First-principles data

Formula & Space group & System & Functional & Remark & Result \\
\hline
NbW3Se5Te3 & P3m1 & Br substituting for Se (site 3 of 5), 1 in 15 & rVV10 & - & substitutional energy 1.1 eV \\
Au$_{8}$AgIn$_{2}$(001) surface & No. 71 & t$_{film}$ = 5.9 Å & PBEsol & - & calculated band gap 0.0 eV \\
Hf$_{3}$In$_{4}$(100) surface & No. 127 & t$_{film}$ = 15.2 Å & PET-OMAD-S (machine-learned potential) & - & surface energy per unit area 1.4 J/m² \\
Sr$_{3}$As$_{2}$ & No. 164 & - & PET-OMAD-S (machine-learned potential) & - & atomic volume 32 Å³/atom \\
BaZnBiSb(100) surface & No. 139 & t$_{film}$ = 9.1 Å & HSE06 & doubtful: it includes the strain energy of another functional's geometry & surface energy per unit area 0.4 J/m² \\
TiPtSi & No. 62 & neutral missing Pt atom, 24-atom supercell & PBEsol & - & calculated HOMO-LUMO gap 0.000 eV \\
Hf2IrSi2 & C2/m & Bi substituting for Si, 1 in 12 & HSEsol & - & electronic DOS in a window of about ±0.4 eV centered on the Fermi energy 0.257 states/eV per atom \\
LuSn2 & - & (001) film, about 8 Å thick, with Y for the outermost Lu & LDA & doubtful & electronic DOS in a window of about ±0.2 eV centered on the Fermi energy 0.510 states/eV per atom \\